DFT results

DFT (r2SCAN) run on tetragonal Ag3B2 [P4/mmm] finished: calculated E_gap = 0.00 eV
r2SCAN+rVV10 run on monoclinic Ni9Cu3Ge10Si2 [Pm] finished: shear elastic modulus = 51 GPa, Young's modulus = 136 GPa
DFT (r2SCAN) run on monoclinic NiTi2NbN5 [Cm] finished: V/N = 11.3 A^3/atom
DFT (r2SCAN) run on monoclinic Bi2MnSnS6 [C2/m] finished: enthalpy of formation = -0.57 eV/atom
DFT (r2SCAN) run on orthorhombic CrMn3Al2B4 [Pmm2] finished: compression modulus = 163 GPa
r2SCAN+U+rVV10 run on monoclinic LaFeSnO5 [P2_1] finished: V/N = 13.1 A^3/atom
DFT (r2SCAN) run on trigonal CoPd5In9 [P31m] finished: enthalpy of formation = -0.44 eV/atom
DFT-PBEsol run on hexagonal MoCrInC [P-6m2] finished: shear elastic modulus = 87 GPa, Young's modulus = 224 GPa
HSEsol run on cubic In4C4PH12ClF12 [F-43m] finished: enthalpy of formation = -1.36 eV/atom
DFT (r2SCAN) run on tetragonal LaF [P4/nmm] finished: V/N = 24.7 A^3/atom
hybrid DFT (HSE06) run on rhombohedral ZnBe5N4 [R3m] finished: calculated smallest direct gap = 4.33 eV
r2SCAN+rVV10 run on monoclinic Y6S11 [P2/c] finished: total magnetic moment per atom = 0.00 μB per atom